- gallium(III) nitride, complex formed by substitutional As on the N site and substitutional Mn on the Ga site, charge +2, spin 1, about C3v symmetry, nucleus: Ga with 4 N at 1.91 to 2.01 Å, 2.91 Å from the atom with the most spin, mean of 3 alike: PBEsol on HSE06 geometries (remark: the isotropic part lacks core polarization) A_iso(⁶⁹Ga) 31.3 MHz, dipolar hyperfine coupling T(⁶⁹Ga) (A∥ = A_iso + 2T) 2.91 MHz
- monoclinic gallium(III) oxide, complex formed by substitutional Li on the Ga site and substitutional S on the O site, charge -1, spin 1/2, on the Ga site with 4 O at a mean 1.84 Å and the O site with 3 Ga at a mean 1.91 Å, about Cs symmetry, nucleus: Ga with 4 O at 1.83 to 1.87 Å, 3.29 Å from the atom with the most spin, mean of 2 alike: r2SCAN on HSE06 geometries (remark: this charge is never the stable one; the isotropic part lacks core polarization; in a test radical the isotropic part was over 25% off the all-electron value) A_iso(⁶⁹Ga) -11.8 MHz, dipolar hyperfine coupling T(⁶⁹Ga) (A∥ = A_iso + 2T) 0.26 MHz
- gallium(III) arsenide, complex formed by substitutional Zn on the Ga site and a vacancy on the As sublattice, charge -1, spin 1/2, about Cs symmetry, nucleus: Ga with 3 As at 2.49 Å, with the most spin: PBEsol on HSE06 geometries (remark: this charge is never the stable one; the isotropic part lacks core polarization) A_iso(⁶⁹Ga) 1830 MHz, dipolar hyperfine coupling T(⁶⁹Ga) (A∥ = A_iso + 2T) 53.8 MHz